Simulation summary

GFN1-xTB (tight binding) gives In$_{2}$Ga$_{3}$AlP$_{6}$ (space group Pmm2) (remark: without LO-TO splitting) a highest zone-center phonon frequency of 400 cm⁻¹.
r²SCAN predicts that Cs$_{2}$LaAgI$_{6}$ (space group P$\bar{3}$m1) (remark: without LO-TO splitting) has a highest zone-center phonon frequency of 147 cm⁻¹.
BEEF-vdW predicts that Mg2La2Pd (space group I4/mmm) (+3% biaxial strain in the (001) plane) (remark: without LO-TO splitting) has a highest zone-center phonon frequency of 209 cm⁻¹.
PET-MAD-S 1.6 (machine-learned potential) predicts that ordered Mg$_{0.2}$Cd$_{0.4}$Zn$_{0.4}$O (space group R3m) (remark: without LO-TO splitting) has a highest zone-center phonon frequency of 623 cm⁻¹.
PBEsol gives In3Al3Sb2As4 (space group P3m1) (-3% biaxial strain in the (11-20) plane) (remark: without LO-TO splitting) a highest zone-center phonon frequency of 378 cm⁻¹.
PBEsol gives wolframite-type ScNbO4 (space group P2/c) (-1% uniaxial strain along [001]) (remark: without LO-TO splitting) a highest zone-center phonon frequency of 808 cm⁻¹.
r²SCAN predicts that CuGaSeTe (space group I2$_{1}$2$_{1}$2$_{1}$) (biaxially strained by +1.6% in the (100) plane) (remark: without LO-TO splitting) has a highest zone-center phonon frequency of 218 cm⁻¹.
PBEsol gives HfTiN2O (space group I4mm) (-0.8% biaxial strain in the (110) plane) (remark: without LO-TO splitting) a highest zone-center phonon frequency of 833 cm⁻¹.